Simulation summary

Formula, Space group, Method, Result
FrRb2Ag3Bi2, R-3m, LAK, volume 39 Å³/atom
YLu3Co4C4, I-42m, r²SCAN, "near-Fermi-level density of states (DOS, window half-width ≈ 0.4 eV) 0.459 states/eV per atom; spin polarisation in the vicinity of the Fermi level -21.09 %; maximum phonon frequency at Γ (simulation cell) 864.5 cm⁻¹; highest spin magnetic moment among all atomic sites 1.162 μ_B; alloy formation enthalpy from the P42/mmc parent compounds YCoC and LuCoC 2.215 meV per atom"